Simulation summary

InGaNSb in R3m, (11-20) surface, 3.9 Å film / vdW-DF-C09 / ionisation energy 5.0 eV
ZnCdTe2 in #122, neutral interstitial Te, 32-atom simulation cell / PBEsol / max. displacement of host atoms 1.372 angstrom
Sb4Se3Te3 (010) surface in #12, 8.3 Å thick film / PBEsol / ionisation energy 4.9 eV
VCoNiSi3 in #160 / PBEsol / Voigt–Reuss–Hill shear modulus 96.49 GPa / Hill-averaged Young's modulus 248.7 GPa / single-crystal elastic constant C11 339.8 GPa / single-crystal elastic constant C12 135.5 GPa / single-crystal elastic constant C13 115.7 GPa
Nb2CO (11-20) surface in #187, 6.0 Å thick film / PBE / density of states N(E) averaged over approximately EF ± 0.2 eV 0.726 states/eV per atom
NaCl-type hafnium monocarbide / PBE / ΔHf -1.0 eV per atom; vs experiment: formation enthalpy = -208 kJ/mol (NaCl-type)
SnPb2Si in #156 / LDA / volumetric mass density 7.213 g/cm^3 / ⟨dNN⟩ 2.707 angstrom / length of lattice vector a 4.477 angstrom / unit cell dimension c 7.444 angstrom / average bond length from Si to its 4 closest atoms 2.695 angstrom / average bond length from Pb to its 4 closest atoms 2.761 angstrom
ScVGe4 (110) surface in #22, 4.3 Å thick film / LDA / electron work function 4.2 eV
InGaAl2O6 in #146, neutral Al on the In site, 40-atom supercell, elemental reference states / PBE (remark: doubtful: it includes the strain energy of another functional's geometry) / formation enthalpy -3.8 eV
Co9Cu in #38 / EAM (force field) / compression modulus 182 GPa
Ru4GeSi3 in #146, In at the Ge position, site fraction 1/4 / r2SCAN / theoretical HOMO-LUMO energy gap ΔEHL 0.000 eV
Pt5S5Se3Te2 in #8 / PBE+D3(BJ) / density of states N(E) averaged over approximately EF ± 0.4 eV 0.248 states/eV per atom
SnGePI, free-standing 2D crystal / LDA / mean in-plane stiffness (2D Young's modulus) 66.58 N/m
Ga3Al2P4As (11-20) surface in #160, 7.9 Å thick film / HSE06 / theoretical direct gap Eg,dir 2.297 eV
GaAl2N3 (11-20) surface in #164, 5.8 Å thick film / r2SCAN / CBM depth below vacuum 4.2 eV
Ni3In2Bi2 (001) surface in #12, 5.1 Å thick film / MACE-MPA-0 (machine-learned potential) / specific surface energy 0.3 J m⁻²
YMn6Sn3SiGe2 in P-6m2 / PBE / net magnetization 0.9 μB per atom
rutile-type iridium dioxide / r2SCAN / density of states N(E) averaged over approximately EF ± 0.4 eV 0.473 states/eV per atom
lanthanum yttrium oxide (LaYO3) in #12 / r2SCAN / ΔHf -3.7 eV per atom
TaWMo5P7 in #156, neutral Ta on the P site (site 3 of 7), 42-atom supercell, elemental reference states / r2SCAN (remark: doubtful: it includes the strain energy of another functional's geometry) / formation enthalpy 4.2 eV
antifluorite dipotassium sulfide (111) surface, 4.2 Å thick film / LDA / ionisation energy 3.4 eV
sodium octafluoroprotactinate(V) (Na3PaF8) in #139, Sr at the Na position (site 1 of 2), site fraction 1/6 / PBEsol / length of lattice vector a 5.561 angstrom / unit cell dimension c 10.96 angstrom / average distance from the dopant site to its 8 nearest neighbors 2.440 angstrom / volume change per atom 4.852 %
NbAsP in C2/m, (100) surface, 4.0 Å film / LDA / electron work function 4.5 eV
Al3PN2 in #36 / PBE / ΔHf -1.0 eV per atom